DFT results

| Crystal | Symmetry | System | Method | Remark | Result |
|---|---|---|---|---|---|
| arsenopyrite-type RuSbTe | P21/c, #14 | H_i defect | HSE06 | - | donor level (+/0) above Ev 0.72 eV; donor level (+/0) below Ec 0.34 eV |
| SrGa2As2 | P2/m, #10 | H_i defect | HSE06 | - | transition level (+/-) above Ev 0.25 eV; transition level (+/-) below Ec 0.58 eV |
| Bi2OS2 | P4/nmm, #129 | Sn_Bi defect, Wyckoff site 2c, atomic coordinates 0.25, 0.25, 0.63 | HSE06 | - | donor level (+/0) above Ev 0.46 eV; donor level (+/0) below Ec 0.82 eV; acceptor level (0/-) above Ev 0.55 eV; acceptor level (0/-) below Ec 0.73 eV |
| 3R-MoS2 | - | V_S defect, site 3a: 0 0 0.42 | HSE06 | - | acceptor level (0/-) above Ev 0.75 eV; acceptor level (0/-) below Ec 0.54 eV |
| DyNbO4 | I41/a, #88 | W_Nb defect | DD-RSH-CAM | 4f levels left out | acceptor level (0/-) above Ev 5.37 eV; acceptor level (0/-) below Ec 1.26 eV |
| KSb | P21/c, #14 | Ge_Sb defect, 4e Wyckoff site, (x, y, z) = (0.32, 0.6, 0.29) | DD-RSH-CAM | - | donor level (+/0) above Ev 0.41 eV; acceptor level (0/-) above Ev 0.99 eV; acceptor level (0/-) below Ec 0.49 eV |
| Ge8Te7Se | R3m | Ge vacancy, site 9b at 0.16 0.84 0.83 | r2SCAN+rVV10 with HSE06 band edges | - | acceptor level (0/-) above Ev 0.00 eV; acceptor level (0/-) below Ec 0.62 eV; double acceptor level (-/2-) above Ev 0.00 eV; double acceptor level (-/2-) below Ec 0.62 eV |
| TaVO5 | P21/c, #14 | Vac_V defect, 4e Wyckoff site, (x, y, z) = (0.15, 0.74, 0.56) | r2SCAN with HSE06 band edges | - | triple donor level (3+/2+) above Ev 1.87 eV; triple donor level (3+/2+) below Ec 1.74 eV |
| SrY2O4 | Fd-3m, #227 | vanadium replacing yttrium | r2SCAN with HSE06 band edges | - | double donor level (2+/+) above Ev 2.22 eV; double donor level (2+/+) below Ec 3.05 eV; donor level (+/0) above Ev 3.09 eV; donor level (+/0) below Ec 2.19 eV; acceptor level (0/-) above Ev 4.11 eV; acceptor level (0/-) below Ec 1.16 eV |
| BaLa2O4 | Fd-3m, #227 | N_O defect | HSE06 | - | acceptor level (0/-) above Ev 2.29 eV; acceptor level (0/-) below Ec 2.55 eV |
| Ca3In2As4 | Pnnm, #58 | V_In defect | HSE06 | - | transition level (-/3-) above Ev 0.52 eV; transition level (-/3-) below Ec 0.36 eV |
| 2H-WTe2 | - | N_Te defect | HSE06 | - | acceptor level (0/-) above Ev 0.62 eV; acceptor level (0/-) below Ec 0.62 eV |